According to HSE06, Ga on Al's site next to La on Al's site in α-Al2O3 in R-3c (charge +1, spin 1/2, about C1 symmetry, nucleus: O with 4 Al at 1.86 to 1.99 Å, 2.52 Å from the atom with the most spin) has a net p spin on the atom (in its PAW sphere) of 0.036 electrons.
According to HSE06, an Y_{Hf} center in o-hafnium(IV) oxide in Pca2₁ (charge 0, spin 1/2, about C1 symmetry, nucleus: O with 2 Hf at 2.02 to 2.13 Å and 1 Y at 2.43 Å, 2.34 Å from the atom with the most spin) (remark: a lower, rearranged state exists; the defect's images may have set the spin's place; the electron may be partly the host's own) has a net p spin on the atom (in its PAW sphere) of 0.314 electrons.
According to HSE06, V_{Ga}-Ti_{Ga} in β-gallium sesquioxide in C2/m (charge +1, spin 1/2, on the Ga site with 4 O at a mean 1.84 Å and the Ga site with 4 O at a mean 1.84 Å, about C2 symmetry, nucleus: O with 2 Ga at 1.87 to 2.03 Å and 1 Ti at 2.05 Å, 3.15 Å from the atom with the most spin, mean of 2 alike) (remark: the ground state is unsure; may be spin-contaminated) has a net p spin on the atom (in its PAW sphere) of -0.427 electrons.
According to HSE06, Si on Zr's site next to Y on Zr's site in monoclinic ZrO2 in P21/c (charge 0, spin 1/2, about C1 symmetry, nucleus: O with 3 Zr at 2.10 to 2.22 Å and 1 O at 2.18 Å, 2.18 Å from the atom with the most spin) (remark: a lower, rearranged state exists) has a net p spin on the atom (in its PAW sphere) of 0.303 electrons.
According to HSE06, Li on Al's site in wurtzite AlN in P63mc (charge -1, spin 1/2, about C3v symmetry, nucleus: Li with 4 N at 1.95 to 2.37 Å, part of the defect, 2.37 Å from the atom with the most spin) has a net p spin on the atom (in its PAW sphere) of 0.001 electrons.
According to HSE06, B on Si's site next to P on Si's site in HfSiO4 in I41/amd (charge -1, spin 1/2, about C1 symmetry, nucleus: O with 1 P at 1.60 Å and 2 Hf at 2.21 to 2.27 Å, 1.6 Å from the atom with the most spin) (remark: this charge is never the stable one) has a net p spin on the atom (in its PAW sphere) of 0.017 electrons.
At the HSE06 level, an Au_{Ga} center in GaN (gallium mononitride) (charge +1, spin 3/2, about C3v symmetry, nucleus: N with 4 Ga at 1.93 to 1.96 Å, 4.93 Å from the atom with the most spin, mean of 6 alike) shows a net p spin on the atom (in its PAW sphere) of 0.020 electrons.
According to HSE06, Mg_{B}-B_{N} in h-boron nitride in P6₃/mmc (at the measured lattice, charge 0, spin 1/2, about C1 symmetry, nucleus: N with 3 B at 1.41 to 1.46 Å, 2.67 Å from the atom with the most spin) has a net p spin on the atom (in its PAW sphere) of 0.020 electrons.